Computed values

## Ta4CN3 in P2/m
DFT-PBEsol results
remark: without LO-TO splitting
top zone-centre optical mode: 755 cm-1

## AlRu in P21/m, No. 11, cell parameters taken from AlCu
DFT-r2SCAN results
mean nearest-neighbour distance: 2.494 Å
average Ru-site bond length (11 nearest neighbors): 2.700 Å

## CsLiTeCl6 in P312, No. 149, at p = 6 GPa
revPBE0 results
calculated Eg: 3.68 eV

## Zr2TiCu2In3 in Amm2, No. 38
PET-OMat-S (machine-learned potential) results
lowest optical-branch frequency at the BZ center (negative for an imaginary mode): 67.67 cm-1

## Ru3Al2Sn in P-3m1, No. 164, cell parameters taken from Fe3Al2Sn
SCAN results
average DOS within approximately ±0.2 eV of the Fermi level: 0.561 states/eV per atom

## NiAs-type BaO, -2% (11-20) biaxial strain
rigid-ion Morse (force field) results
lowest optical-branch frequency at the BZ center (negative for an imaginary mode): 87.94 cm-1

## Sn2Ge2S3Se in Cm, No. 8
WC results
remark: doubtful: it includes the strain energy of another functional's geometry
ΔHf: -0.36 eV/atom

## Mg7HgO8 in Pmmm, No. 47
DD-r²SCANH results
calculated lowest direct bandgap: 5.069 eV

## SrHgF4 in P4/mmm
SevenNet-0 (machine-learned potential) results
cell volume per atom: 16.0 Å³ per atom

## MgCd3S2Se2 in R3m, at 1.5 GPa
DFT-PBEsol results
remark: doubtful
εs: 9.3

## InVO4 in I41/amd, No. 141
DFT-r2SCAN results
maximum zone-centre vibrational frequency of the computational cell: 927.3 cm-1

## RbNaSc2S4 in P-6m2
PET-OMAD-S (machine-learned potential) results
elastic stiffness coefficient c44: 24.15 GPa
polycrystalline Poisson's ratio ν (Hill average): 0.257
longitudinal sound velocity vl (polycrystalline): 5.431 km/s
polycrystalline shear wave velocity: 3.107 km/s
θD from the mean sound velocity: 368.9 K